Crystal; Symmetry; Functional; Remark; ΔH_mix relative to Ca2VO4 (Fd-3m) and Zn2VO4 (Fd-3m) [meV/atom]
Ca1 O4 V1 Zn1; Imma, No. 74; DFT (LDA); doubtful: it includes the strain energy of another functional's geometry; 15.87